First-principles data

## trimethylsilylated α-cristobalite SiO2(101) (2.4 OSiMe3/nm², 2.4 OH/nm²), O atom (in C5H8O2; bonded to C, and to Si of the surface; accepting an H bond from O) of reacted acetylacetone (enol) (turned into C6H11O2 (with CH3 from the slab, on Si)), θ = 0.61 nm⁻²
r²SCAN+rVV10 results
remark: one of several forms of this termination; other products may be lower
bonded O–C distance: 1.45 Å
interatomic distance of the O-Si bond (adsorbate to substrate): 1.64 Å
d(H···A) of the H-bond accepted from O: 1.80 Å
perpendicular height above the outermost heavy atom of the adsorbate-free substrate: -1.2 Å

## bare Cu(111), surface Cu atom (bonded to 9 Cu, and to Cl of the adsorbate; level with the adsorbate-free surface's top heavy atom; one of 6 alike) beside the adsorbed product of the step MoOCl4 → MoOCl3* + Cl*, coverage 1.14 per nm²
RPBE ΔSCF on r²SCAN+rVV10 geometries results
remark: its lab check passed, but had no case like this; may be in another magnetic state; the product may have lower forms
Cu 2p3/2 binding energy (referenced to the Fermi level, calibrated to one measured line): 932.56 eV
XPS chemical shift of Cu 2p3/2 from the substrate component: -0.25 eV